| formula | symmetry | system | method | remark | result |
|---|---|---|---|---|---|
| La2BiSbO8 | C2 | - | HSE06 | - | average distance from Bi to its 6 nearest neighbors 2.121 Å; average distance from Sb to its 6 nearest neighbors 2.032 Å |
| InAlO3 | R3 | Si substituting for Al (site 2 of 2), 1 in 8 | LDA | doubtful: it includes the strain energy of another functional's geometry | substitution energy 1.9 eV |